{"compound": "tetragonal RuCoCu2", "space_group": "P4/mmm, #123", "system": "Pt-for-Co substitution (Pt_Co), sublattice concentration 1/9", "method": "PBEsol", "lattice constant a [Å]": 2.505, "lattice constant c [Å]": 7.611, "mean distance from the doped site to its 12 nearest neighbours [Å]": 2.583, "change in volume per atom [%]": 1.170}
{"compound": "trirutile-type nickel tantalate", "system": "Cu-for-Ni substitution (Cu_Ni), sublattice concentration 1/4", "method": "r2SCAN", "lattice constant a [Å]": 4.728, "lattice constant c [Å]": 9.106, "mean distance from the doped site to its 6 nearest neighbours [Å]": 2.096, "change in volume per atom [%]": 0.267}
{"compound": "hexagonal ScAuSn", "space_group": "P63mc, #186", "method": "r2SCAN", "lattice constant a [Å]": 4.544, "lattice constant c [Å]": 7.206, "density [g/cm³]": 9.297, "mean distance to the nearest neighbour [Å]": 2.783, "shortest distance between two atoms [Å]": 2.746}
{"compound": "monoclinic Ba4AgAs", "space_group": "P2/m, #10", "method": "r2SCAN", "lattice constant a [Å]": 7.965, "lattice constant b [Å]": 4.760, "lattice constant c [Å]": 8.289, "density [g/cm³]": 3.868, "mean distance to the nearest neighbour [Å]": 3.254, "mean distance from As to its 6 nearest neighbours [Å]": 3.249}
{"compound": "monoclinic Sn2Ge13Si", "space_group": "Cm, #8", "method": "r2SCAN", "lattice constant a [Å]": 26.78, "lattice constant b [Å]": 4.087, "lattice constant c [Å]": 7.080}
{"compound": "monoclinic NbCo5", "space_group": "C2/c, #15", "system": "Ni-for-Co substitution (Ni_Co) (next to 10 Co and 2 Nb), sublattice concentration 1/30", "method": "PBEsol", "lattice constant a [Å]": 7.596, "lattice constant b [Å]": 4.382, "lattice constant c [Å]": 8.564, "mean distance from the doped site to its 12 nearest neighbours [Å]": 2.532, "change in volume per atom [%]": 0.030}
{"compound": "trigonal Ru5RhPt2", "space_group": "P3m1, #156", "method": "r2SCAN", "lattice constant a [Å]": 2.719, "lattice constant c [Å]": 17.51, "density [g/cm³]": 14.79, "mean distance to the nearest neighbour [Å]": 2.632, "shortest distance between two atoms [Å]": 2.569}
{"compound": "monoclinic Mo2Re2S5Te3", "space_group": "Pm, #6", "method": "r2SCAN+D3(BJ)", "lattice constant a [Å]": 5.697, "lattice constant b [Å]": 3.246, "lattice constant c [Å]": 13.25, "density [g/cm³]": 7.511, "mean distance to the nearest neighbour [Å]": 2.454, "β of the conventional cell [°]": 92.04}
{"compound": "monoclinic MgZn5S3Se3", "space_group": "Cm, #8", "system": "P-for-S substitution (P_S) (next to 2 Mg and 2 Zn), P doping level: 16.7%", "method": "r2SCAN", "lattice constant a [Å]": 14.71, "lattice constant b [Å]": 3.903, "lattice constant c [Å]": 9.442, "mean distance from the doped site to its 4 nearest neighbours [Å]": 2.391, "change in volume per atom [%]": 0.378}
{"compound": "tetragonal CsCaHCl2", "space_group": "P4/mmm, #123", "method": "HSE06", "lattice constant a [Å]": 5.558, "lattice constant c [Å]": 4.508, "density [g/cm³]": 2.920, "mean distance to the nearest neighbour [Å]": 2.729, "mean distance from Cl to its 2 nearest neighbours [Å]": 2.779}
{"compound": "hexagonal WSi2", "space_group": "P6222", "system": "Rh substituting for W, 1 in 9", "method": "r2SCAN", "lattice constant a [Å]": 4.589, "lattice constant c [Å]": 6.596, "mean distance from the doped site to its 10 nearest neighbours [Å]": 2.627, "change in volume per atom [%]": 0.537}
{"compound": "scheelite strontium tungsten oxide", "system": "Mn-for-W substitution (Mn_W), sublattice concentration 1/8", "method": "HSE06", "lattice constant a [Å]": 5.421, "lattice constant c [Å]": 12.05, "mean distance from the doped site to its 4 nearest neighbours [Å]": 1.632, "change in volume per atom [%]": -0.521}
{"compound": "rhombohedral NiSnF6", "space_group": "R-3, #148", "system": "Pt-for-Sn substitution (Pt_Sn), sublattice concentration 1/4", "method": "r2SCAN", "lattice constant a [Å]": 5.028, "lattice constant c [Å]": 13.79, "mean distance from the doped site to its 6 nearest neighbours [Å]": 1.956, "change in volume per atom [%]": -2.183}
{"compound": "D024 TiPt3", "space_group": "P63/mmc, #194", "system": "Cu-for-Pt substitution (Cu_Pt) (site 2 of 2), sublattice concentration 1/24", "method": "r2SCAN", "lattice constant a [Å]": 5.537, "lattice constant c [Å]": 9.038, "mean distance from the doped site to its 12 nearest neighbours [Å]": 2.749, "change in volume per atom [%]": -0.579}
{"compound": "monoclinic TiSn3S3Se5", "space_group": "Pm, #6", "method": "HSE06+D3", "lattice constant a [Å]": 6.215, "lattice constant b [Å]": 7.427, "lattice constant c [Å]": 6.425, "density [g/cm³]": 5.011, "mean distance to the nearest neighbour [Å]": 2.551, "β of the conventional cell [°]": 90.46}
{"compound": "ScClI2", "space_group": "C2/m", "system": "S substituting for I, 6.25% S", "method": "r2SCAN+D3(BJ)", "lattice constant a [Å]": 7.030, "lattice constant b [Å]": 11.73, "lattice constant c [Å]": 7.097, "mean distance from the doped site to its 2 nearest neighbours [Å]": 2.401, "change in volume per atom [%]": -3.824}